DFT results

DFT (r2SCAN) run on Ba3MoO6 (space group P21/c, monoclinic) finished: total magnetic moment per atom = 0.00 μB per atom
DFT (r2SCAN) run on Y2GaVO6 (space group P21/c, monoclinic) finished: G = 91 GPa, tensile modulus = 238 GPa
hybrid DFT (HSE06) run on Al3VO6 (space group Pna21, orthorhombic) finished: computed energy gap = 3.38 eV
DFT (r2SCAN) run on CdPtO3 (space group Pnma, orthorhombic) finished: formation energy per atom = -0.85 eV/atom